Simulation summary

We ran GGA-PBEsol on tetragonal TaNbNi (P4/nmm) and found that its formation energy from the elements is -0.15 eV atom⁻¹.

We ran N12 on monoclinic Pb2ZnSnTe4 (P2/m) (using the Pb2CdSnTe4 cell parameters) and found that its calculated band-gap energy is 0.00 eV.

When tetragonal Pd2CuSn (P4/mmm) is calculated with GGA-PBEsol, the elastic modulus C13 is 145.1 GPa, the elastic modulus C33 is 219.6 GPa, the elastic modulus C44 is 65.84 GPa, the Poisson's ratio (Hill) is 0.355, the isotropic aggregate VP is 4.670 km s⁻¹ and the polycrystalline shear wave velocity is 2.216 km s⁻¹.

As measured, unstrained Ta2O5 (phase not stated) has a band gap of 4.2 eV (300 K). We ran CAM-B3LYP on B-Ta2O5 (C2/c) (uniaxial strain ∥ [100]: +0.75%) and found that its calculated band-gap energy is 7.78 eV.